Computed values

crystal  space group  method  calculated electronic band gap [eV]
Mg2ZnO3  P-3m1  HSE06  5.03